Simulation summary

CH_ads + O_ads → OH_ads + C_ads on the (100) surface of rhodium by harmonic transition-state theory on r2SCAN+rVV10//rev-vdW-DF2 (remark: the same calculation in rev-vdW-DF2 missed its lab check on barriers) -> log10 of the site-normalized forward rate constant in s⁻¹ at unit coverages, 200 °C -7.0, log10 of the site-normalized forward rate constant in s⁻¹ at unit coverages, 300 °C -3.6, log10 of the site-normalized forward rate constant in s⁻¹ at unit coverages, 400 °C -1.2, base-10 logarithm of the per-site reverse rate constant in s⁻¹ at 300 °C and unit coverages -5.6
dissociation of adsorbed CH₃CCHC into adsorbed CH₂CCHC and H on Ir(100) by harmonic transition-state theory on rev-vdW-DF2 (remark: this method missed its lab check on barriers) -> log₁₀ of the forward rate constant kf (s⁻¹) at 200 °C 6.4, log₁₀ of the forward rate constant kf (s⁻¹) at 300 °C 7.5, log₁₀ of the forward rate constant kf (s⁻¹) at 400 °C 8.3, base-10 logarithm of the per-site reverse rate constant in s⁻¹ at 300 °C and unit coverages 5.3